formula  space group  case  theory  remark  ionization potential [eV]
(1 0 0)-oriented tetragonal SnP surface  No. 107  film 7.6 angstroms in thickness  RPBE  -  4.47
(1 0 0)-oriented tetragonal LaSi2TaO8 surface  No. 119  film 6.9 angstroms in thickness  HSE06@PBE  -  8.42
(0 0 1)-oriented orthorhombic Li2HOI surface  No. 62  film 9.9 angstroms in thickness  r²SCAN  -  6.02
BaLa2Cl8  C2/m  (100) surface, 12.6 Å film  PBE+D3(BJ)  -  7.24
monoclinic GaIn3Te4  No. 6  isolated sheet, layer count 3  r²SCAN+rVV10  doubtful  5.20
(1 0 0)-oriented matlockite-type BaFCl surface  -  film 8.7 angstroms in thickness  r²SCAN  -  6.60
(1 1 0)-oriented tetragonal GaInSc2N4 surface  No. 123  film 9.0 angstroms in thickness  LDA  -  4.37
SiO2  -  thin (0001)-oriented layer, around 7 Å in thickness  PBEsol+D3(BJ)  -  8.46
4H-PbI2  No. 186  isolated sheet, 1-layer  PBE+D3(BJ)  -  6.32
(11-20)-oriented trigonal Zn4SSe2Te surface  No. 156  film 8.2 angstroms in thickness  r²SCAN+rVV10  -  5.85
(11-20)-oriented rhombohedral In5P3AsSb surface  No. 160  film 8.7 angstroms in thickness  PBEsol  -  4.95
Sr2NF  -  thin (11-20)-oriented layer, t_film ≈ 8 Å, surface ∥ parent {110}_cubic, outermost F → Cl  PBE+D3(BJ)  -  2.38